Calculated properties

Calculations on NaCeP4O12 in P21/c with r2SCAN+U yield a net magnetic moment μ of 0.1 Bohr magnetons per atom. Calculations on monoclinic AgRuF₇ in P2₁/c with r2SCAN+rVV10 yield a net magnetic moment μ of 0.0 Bohr magnetons per atom. With r²SCAN, we obtain for tetragonal NiPd₅Au₄ in P4/mmm a net magnetic moment μ of 0.0 Bohr magnetons per atom. With r²SCAN, we obtain for Rh2NbSn in I4/mmm a net magnetic moment μ of 0.1 Bohr magnetons per atom.